Simulation summary

excess fluorine atom in a-Ta4N5, no ZPVE, mean of per-cell values by RPBE on rescaled r2SCAN geometries (remark: not checked against measurements; a most stable site has a host atom moved to another place, and a lower one may have been missed; an unconverged hop may be higher; for H in metallic glasses such barriers are mostly above the measured ones; a learned potential made the glass) → activation energy of diffusion 2.82 eV
excess oxygen atom in a-Ta2N, one simulation box, energy maximum along the lowest-barrier percolating route, surrounded by Ta at 1.98, 1.99 and 2.20 Å, before zero-point correction by DFT (r2SCAN) (remark: not checked against measurements; the glass itself settled at a site, which makes this unsure; for H in metallic glasses such barriers are mostly above the measured ones; a learned potential made the glass) → activation energy of diffusion 2.00 eV
excess oxygen atom in a-W4N, in one cell, at the highest saddle of the easiest endless path, with nearby atoms W 2.00, W 2.00, W 2.10, W 2.11 Å away, without zero-point energy by RPBE on rescaled r2SCAN geometries (remark: not checked against measurements; the glass itself settled at a site, which makes this unsure; a most stable site has a host atom moved to another place, and a lower one may have been missed; for H in metallic glasses such barriers are mostly above the measured ones; a learned potential made the glass) → activation energy of diffusion 2.06 eV
excess fluorine atom in a-W2N, no ZPVE, mean of per-cell values by RPBE on rescaled r2SCAN geometries (remark: not checked against measurements; the glass itself settled at a site, which makes this unsure; a most stable site has a host atom moved to another place, and a lower one may have been missed; a cell of the glass isn't fully settled; leaves out a cell with no converged saddle; for H in metallic glasses such barriers are mostly above the measured ones; a learned potential made the glass) → activation energy of diffusion 2.64 eV
excess oxygen atom in a-TiSi, in one cell, at the highest saddle of the easiest endless path, with nearby atoms Si 1.69, Ti 2.00, Ti 2.06 Å away, without zero-point energy by PBEsol on rescaled r2SCAN geometries (remark: not checked against measurements; a site's energy may be too low, if the glass itself settled; for H in metallic glasses such barriers are mostly above the measured ones; a learned potential made the glass) → activation energy of diffusion 1.96 eV
excess chlorine atom in a-Ti35Si22N43, in one cell, at the highest saddle of the easiest endless path, with nearby atoms Ti 2.28, Si 2.48, Ti 2.53, N 2.55, N 2.60, Ti 2.63, Ti 2.68 Å away, without zero-point energy by PBEsol on rescaled r2SCAN geometries (remark: not checked against measurements; the glass itself settled at a site, which makes this unsure; a most stable site has a host atom moved to another place, and a lower one may have been missed; for H in metallic glasses such barriers are mostly above the measured ones; a learned potential made the glass) → activation energy of diffusion 4.36 eV
excess oxygen atom in a-Ta50Si20N30, one simulation box, energy maximum along the lowest-barrier percolating route, surrounded by Ta at 2.02, 2.17 and 2.27 Å, before zero-point correction by RPBE on rescaled r2SCAN geometries (remark: not checked against measurements; the glass itself settled at a site, which makes this unsure; for H in metallic glasses such barriers are mostly above the measured ones; a learned potential made the glass) → activation energy of diffusion 1.67 eV
excess fluorine atom in a-Ti42Si8N50, in one cell, at the highest saddle of the easiest endless path, with nearby atoms Ti 2.01, Ti 2.03, Ti 2.07, N 2.30, Ti 2.49 Å away, without zero-point energy by RPBE on rescaled r2SCAN geometries (remark: not checked against measurements; a most stable site has a host atom moved to another place, and a lower one may have been missed; for H in metallic glasses such barriers are mostly above the measured ones; a learned potential made the glass) → activation energy of diffusion 2.09 eV
excess fluorine atom in a-Ti37Al27C36, in one cell, at the highest saddle of the easiest endless path, with nearby atoms Al 1.78, Ti 2.06, Al 2.21 Å away, without zero-point energy by DFT (r2SCAN) (remark: not checked against measurements; the glass itself settled at a site, which makes this unsure; a site's energy may be too low, if the glass itself settled; a most stable site has a host atom moved to another place, and a lower one may have been missed; for H in metallic glasses such barriers are mostly above the measured ones; a learned potential made the glass) → activation energy of diffusion 1.06 eV
an extra O atom in amorphous WSi2, in one cell, at the highest saddle of the easiest endless path, with nearby atoms Si 1.71, Si 1.77, Si 1.96, W 2.58 Å away, without zero-point energy by DFT (r2SCAN) (remark: not checked against measurements; the glass itself settled at a site, which makes this unsure; for H in metallic glasses such barriers are mostly above the measured ones; a learned potential made the glass) → activation energy of diffusion 2.15 eV
an extra H atom in amorphous W2N, in one cell, at the highest saddle of the easiest endless path, with nearby atoms W 1.77, W 1.83, W 1.86 Å away, without zero-point energy by DFT (r2SCAN) (remark: not checked against measurements; the glass itself settled at a site, which makes this unsure; for H in metallic glasses such barriers are mostly above the measured ones; a learned potential made the glass) → activation energy of diffusion 1.54 eV
excess chlorine atom in a-Ti42Si8N50, in one cell, at the highest saddle of the easiest endless path, with nearby atoms Si 2.16, Ti 2.23, Si 2.37, Ti 2.43, Ti 2.54 Å away, without zero-point energy by DFT (r2SCAN) (remark: not checked against measurements; a site's energy may be too low, if the glass itself settled; a most stable site has a host atom moved to another place, and a lower one may have been missed; for H in metallic glasses such barriers are mostly above the measured ones; a learned potential made the glass) → activation energy of diffusion 4.27 eV